Task: estimate the PET-OMAD-S (machine-learned potential) result for NbO5Ta (I4mm, No. 107) (at 4 gigapascals).
Answer: volume 18.3 Å³/atom